Task: estimate the MACE-MPA-0 (machine-learned potential) result for Mg$_{2}$SSe$_{2}$Te$_{3}$Zn$_{4}$ (#6).
Answer: B$_{0}$ 46 GPa

Q: What does MACE-MPA-0 (machine-learned potential) give for Al$_{4}$As$_{5}$Ga (#119)?
A: The B$_{0}$ is 81 GPa.

Q: What does PET-OMAD-S (machine-learned potential) give for Sr3NF3 (Pm-3m)?
A: The B$_{0}$ is 66 GPa.

Q: What does MACE-MPA-0 (machine-learned potential) give for HfNbO4 (I-4m2, No. 119)?
A: The B$_{0}$ is 138 GPa.

Task: estimate the GGA-PBEsol result for MoNi$_{4}$ (#166).
Answer: B$_{0}$ 226 GPa

Task: estimate the GGA-PBEsol result for AuHf$_{3}$SnZr$_{3}$ (#146).
Answer: B$_{0}$ 125 GPa

Q: What does DFT-LDA give for MgTiRhGa (F-43m)?
A: The B$_{0}$ is 155 GPa.

Q: What does MACE-MPA-0 (machine-learned potential) give for Cr$_{4}$HfTi (#216)?
A: The B$_{0}$ is 173 GPa.

Task: estimate the PET-OMAD-S (machine-learned potential) result for Pb$_{4}$SSe$_{2}$Te (#8).
Answer: B$_{0}$ 47 GPa

Q: What does GGA-PBEsol give for Ga$_{5}$IrTi$_{3}$ (#189)?
A: The B$_{0}$ is 137 GPa.

Task: estimate the GGA-PBEsol result for TaGaAl2 (I4/mmm).
Answer: B$_{0}$ 142 GPa

Q: What does GGA-PBEsol give for As$_{6}$Mg$_{4}$NbV (#8) (remark: doubtful: it relaxed to a cell whose proportions differ from the given one's by over 8%)?
A: The B$_{0}$ is 54 GPa.